- hydroxylated (111) surface of MgO with a bridging OH coverage of 13.1 nm⁻², adsorbed product of the step O-H* + O-Mg(C5H5)* → (O)2Mg* + CpH (earlier: MgCp2 binds at O-H and loses Cp as CpH), 1.09 nm⁻² coverage: r2SCAN on r2SCAN+rVV10 geometries (remark: the product may have lower forms) change in the vacuum energy level from the adsorbate-free to the adsorbate-covered surface 0.03 eV
- clean Cu(111), reaction Ru(tmm)(CO)3 → Ru(tmm)(CO)2* + CO* (Ru(tmm)(CO)3 = tricarbonyl(trimethylenemethane)ruthenium) at a full inhibitor layer of ethanol (bound by EtOH → C2H5O* + ½ H2; 4.7 per nm²), 1.48 nm² periodic slab model: r2SCAN+rVV10 (remark: the inhibitors move aside, over an unknown barrier) Bader atomic charge of the Cu atom taking part in the reaction, at the transition state 0.13 e, Bader atomic charge of the Ru atom taking part in the reaction, at the transition state 0.73 e, Bader atomic charge of the C atom taking part in the reaction, at the transition state 0.73 e
- neutral Nb atom interacting with a neutral Au atom in vacuum, state: lowest found, energy reference: free atoms: scalar-relativistic ωB97M-V (remark: not checked against measurements) pair potential V(r) at r = 0.35 Å 10842.7 eV, pair potential V(r) at r = 0.4 Å 7456.0 eV, pair potential V(r) at r = 0.45 Å 5205.0 eV, pair potential V(r) at r = 0.5 Å 3696.4 eV, pair potential V(r) at r = 0.6 Å 2009.6 eV, pair potential V(r) at r = 0.7 Å 1168.6 eV
- gallium(III) nitride (GaN), Oᵢ, M_tot = 1 μ_B at q = -1, M_tot = 0 μ_B at q = -2, metastable state at q = -1: HISS (remark: one charge is never the lowest (negative U); such values missed their lab check) energy released on relaxing charge state -1 from the equilibrium geometry of charge state -2 to its own 0.91 eV, Huang–Rhys factor S for relaxation in charge state -1 from the geometry of charge state -2 27, effective vibrational quantum ħΩ at charge -1 along the generalized coordinate Q between charge states -1 and -2 30 meV, energy released on relaxing charge state -2 from the equilibrium geometry of charge state -1 to its own 1.39 eV, Huang–Rhys factor S for relaxation in charge state -2 from the geometry of charge state -1 38, effective vibrational quantum ħΩ at charge -2 along the generalized coordinate Q between charge states -1 and -2 34 meV
- gaseous IrCp(C2Me2), name: (2-butyne)(cyclopentadienyl)iridium: binary-encounter-Bethe (BEB) theory on Hartree-Fock orbitals with an ωB97M-V threshold (remark: not checked against measurements; Hartree-Fock's electronic state may differ from DFT's) peak total electron-impact ionisation cross-section 26.8 Å², incident electron energy at maximum ionization cross section 73 eV
- tetragonal SrTiO3 in I4/mcm, Cu on Ti's site, charge -2, spin 1/2, about C1 symmetry, nucleus: Ti with 6 O at 1.80 to 2.06 Å, 3.86 Å from the atom with the most spin: PBEsol on HSE06 geometries (remark: not checked against measurements; some of the distortion may be the host's own) ⁴⁷Ti quadrupolar coupling constant -17.0 MHz
- cyclo[C(CHCH₂)CHCHCHCHCH] surface species on ruthenium (10-15): detailed balance with unit sticking on rev-vdW-DF2 (remark: this method missed its lab check on binding energies) log10(k_d/s⁻¹) for desorption at 200 °C -22.5, log10(k_d/s⁻¹) for desorption at 300 °C -15.2, log10(k_d/s⁻¹) for desorption at 400 °C -10.1
- +2 charged peroxide defect (self-trapped holes) in melt-quenched amorphous InGaZnO₄ (3 K/ps), on atoms within a few Å of an O site at the top of the valence band, originally bonded to Ga at 1.86 Å, Zn at 1.88 Å, In at 2.10 Å, Zn at 2.15 Å: DD-PBE0 (remark: a learned potential made the glass; not checked against measurements, and a related check on crystals missed; one site in one model) (+2/0) transition level below the conduction band 1.96 eV, (+2/0) transition level above the valence band 1.56 eV
- 2×1-reconstructed Si(100) with both atoms of each dimer terminated by one H apiece, inhibitor layer of acetylacetone (enol) (bound by Hacac + H* → C5H7O2* + H2), 1.18 nm² periodic slab model: HSE06-D3(BJ)//r2SCAN+rVV10 (remark: r2SCAN+rVV10 missed its lab check on layers' densities and losses; this layer may not form) saturation density of molecules, until sites are exhausted or further molecules bind over 0.5 eV more weakly than the first 3.4 molecules per nm²
- indium-doped wurtzite GaN (8.33% of cation sites), (0001) film, in-plane biaxial strain 0%, a single quasi-random Ga₄₄In₄N₄₈ configuration: r2SCAN+rVV10 calculated density 6.254 g cm⁻³, effective polar-mode frequency perpendicular to the c-axis 546 cm⁻¹, effective polar phonon frequency parallel to c 523 cm⁻¹
- rutile TiO₂ with 2 Ti replaced by Al and 1 oxygen vacancy in a supercell of 16 formula units, most stable configuration found, (101)-oriented film, +1% in-plane biaxial strain, P1 symmetry, axes of the ideal rutile cell: DFT-PBEsol (remark: the same calculation in r2SCAN+rVV10 missed its lab check; the rutile cell can't hold a distortion that may lower it; for one orientation of the dopants; the cell is polar, so this may be a frozen ferroelectric's response; r2SCAN+rVV10 missed a lab check of how strain shifts anatase's soft mode; undoped rutile TiO2 comes out much too soft) frequency of the soft mode polarized along a 72 cm⁻¹, soft phonon frequency for polarization along b 72 cm⁻¹, polar soft-mode frequency ω_SM along c 72 cm⁻¹, fractional soft-mode contribution to ε_ion along a 0.43, fractional soft-mode contribution to ε_ion along b 0.46, fractional soft-mode contribution to ε_ion along c 0.19
- gas-phase reaction MoOCl4 + Si(OH)(OSiH3)3 → MoO(OH)Cl3 + SiCl(OSiH3)3, second reactant: a molecular model of a lone silanol; surface modeled: silica: ωB97M-V//ωB97X-D3(BJ) (remark: not checked against measurements) enthalpy change of the reaction at 298 K 10.9 kJ mol⁻¹, Gibbs free energy change for the reaction at 100 °C and 1 bar 4.7 kJ mol⁻¹, Gibbs free energy change for the reaction at 200 °C and 1 bar 3.5 kJ mol⁻¹, Gibbs free energy change for the reaction at 300 °C and 1 bar 2.5 kJ mol⁻¹, Gibbs free energy change for the reaction at 400 °C and 1 bar 1.5 kJ mol⁻¹